Computed values

1. GeSi$_{2}$O$_{6}$ [I$\bar{4}$2d]: DFT (r2SCAN) E$_{form}$ -2.58 eV atom⁻¹
2. K$_{2}$Ba$_{2}$W$_{3}$O$_{12}$ [P1]: DFT (r2SCAN) E$_{form}$ -2.64 eV atom⁻¹
3. Lu2NpSc2Pt5 [Cmcm]: DFT (r2SCAN) E$_{form}$ -1.26 eV atom⁻¹
4. BaCd2P2 [I4/mmm]: HSEsol E$_{form}$ -0.63 eV atom⁻¹
5. WOs3Ir [P21/m]: DFT (r2SCAN) E$_{form}$ -0.14 eV atom⁻¹
6. TaMnB3 [Cmcm]: DFT (r2SCAN) E$_{form}$ -0.63 eV atom⁻¹
7. Zr$_{2}$AuAl$_{3}$ [R$\bar{3}$m]: DFT (r2SCAN) E$_{form}$ -0.68 eV atom⁻¹
8. CaNiPt$_{3}$O$_{8}$ [R$\bar{3}$m]: r²SCAN+U E$_{form}$ -1.25 eV atom⁻¹
9. alpha-samarium(III) sulfide [Pnma]: DFT-PBE E$_{form}$ -2.08 eV atom⁻¹ [expt.: Sm2S3 (phase not stated): formation enthalpy = -1058 kJ/mol (298.15 K)]
10. manganese silicon nitride [I$\bar{4}$2d]: DFT (r2SCAN) E$_{form}$ -1.05 eV atom⁻¹
11. NbVNi [Cmcm]: DFT-PBE E$_{form}$ -0.16 eV atom⁻¹
12. Cu3Mo2O8(OH)2 [P-1]: DFT (r2SCAN) E$_{form}$ -1.44 eV atom⁻¹
13. Bi$_{2}$AlSe$_{2}$BrCl$_{4}$ [P$\bar{1}$]: r²SCAN+rVV10 E$_{form}$ -1.18 eV atom⁻¹
14. Ta$_{4}$PdSi [P4/mcc]: DFT (r2SCAN) E$_{form}$ -0.34 eV atom⁻¹
15. Sc3Os3Cu2Be [Imm2]: DFT (r2SCAN) E$_{form}$ -0.38 eV atom⁻¹
16. ThIn [P$\bar{6}$2m]: DFT (r2SCAN) E$_{form}$ -0.14 eV atom⁻¹